Simulation summary

Q: What does HSE06 give for an Al atom (bonded to 5 O at 1.71 to 2.08 Å; 3.2 Å from the defect's centre; 0.8 Å into the amorphous Al2O3 from the interface) at an O vacancy (charge +2; 0.1 Å into the amorphous Al2O3 from the interface) in a stack of a-HfO2-coated a-Al2O3 (remark: one small model of the interface; includes a wider rearrangement of the stack; atoms move off their sites; a lower structure may be missing)?
A: The intrinsic-atomic-orbital (IAO) charge of Al (ground state) is 1.27 e.